When Mg$_2$Ge$_2$Se$_2$STe$_3$ (space group Cm, monoclinic) is calculated with MACE-MPA-0 (machine-learned potential) (remark: doubtful: the cell and its end members may not have kept one structure), the E$_{mix}$ (ref. Mg$_2$Ge$_2$Se$_3$Te$_3$ and Mg$_2$Ge$_2$S$_3$Te$_3$, both Cm) is 6.789 meV atom⁻¹.